First-principles data

| compound | system | theory | remark | pair potential V(r) at r = 0.9 Å [eV] | pair potential V(r) at r = 1 Å [eV] | pair potential V(r) at r = 1.1 Å [eV] | pair potential V(r) at r = 1.2 Å [eV] | pair potential V(r) at r = 1.3 Å [eV] | pair potential V(r) at r = 1.4 Å [eV] |
|---|---|---|---|---|---|---|---|---|---|
| free pair of neutral beryllium and cesium atoms | ΔE = E_pair − ΣE_atom, lowest electronic state identified | scalar-relativistic PBE0 | not checked against measurements | 86.80 | 60.89 | 42.93 | 30.19 | 21.20 | 14.95 |